* gaseous Hf(NMe2)3(O2CH), name: tris(dimethylamido)(formato)hafnium: ωB97X-D3(BJ) distance from the Hf centre to the nearest ligand N atom 2.019 Å, longest Hf–N distance from the central atom to a ligand 2.038 Å, distance from the Hf centre to the nearest ligand O atom 2.264 Å, longest Hf–O distance from the central atom to a ligand 2.330 Å, smallest N–Hf–N bond angle 102 °, largest N–Hf–N bond angle 110 °